Crystal; Symmetry; lab value; Theory; Result
HfTa2O7; C2/c; -; r²SCAN; theoretical E_gap 3.8 eV
IrP2O5; P1; -; r²SCAN+rVV10; net magnetization 0.0 μB per atom
AgGeF3; Pa-3; -; r²SCAN; heat of formation -1.9 eV atom⁻¹
Fe2OSe2; Imm2; -; r²SCAN; net magnetization 0.0 μB per atom
BaTaAg; P63/mmc; -; r²SCAN; theoretical E_gap 0.0 eV
Mn2Te2Se; Cmcm; -; r²SCAN+rVV10; V/N 24 Å³/atom
Bi2O3; R-3c; Bi2O3 (α): band gap = 2.85 eV (indirect); G0W0 with spin-orbit coupling; theoretical E_gap 3.1 eV
SrSnSe2; P4/mmm; -; HSE06; theoretical minimum direct band gap 0.28 eV
AgAsSe3; Pna2_1; -; r²SCAN+rVV10; net magnetization 0.0 μB per atom
1T-ZrS2; P-3m1; cohesive energy = 5.98 eV per atom (heats of formation); the RPA on formation and cohesion (on r²SCAN's orbitals); E_coh (RPA) 5.53 eV atom⁻¹
La2In3N5; Cmc2_1; -; r²SCAN; V/N 18 Å³/atom
Ag2OF; P2_1/c; -; r²SCAN; net magnetization 0.0 μB per atom
Cu5AgP2; P4mm; -; r²SCAN+rVV10; net magnetization 0.0 μB per atom
Mn2Pd2B; P4/mmm; -; r²SCAN; energy by which the lowest altermagnetic ordering is favored over its best non-AM competitor -153.8 meV per magnetic atom
LiFeSe2; I-42d; -; r²SCAN+rVV10; net magnetization 0.0 μB per atom
YMnFeB2; I-4m2; -; r²SCAN; V/N 12 Å³/atom